When PuP₄O₁₂ (space group No. 2) is calculated with HSE, the calculated band gap is 3.33 eV.
We ran HSE on UAm3O7 (space group Cmcm) and found that its calculated band gap is 2.19 eV.